Computed values

When a pair made of vanadium incorporated on the silicon sublattice and beryllium incorporated on the silicon sublattice in 4H-silicon carbide (minimum-energy configuration at every charge state) is calculated with DD-r²SCAN (remark: not checked against measurements), the trap level Et − Ev (-/2-) is 2.12 eV, the rate of change with pressure of ET − EV for the (-1/-2) level is 13 meV/GPa and the d[EC − ε(-1/-2)]/dP is -10 meV/GPa.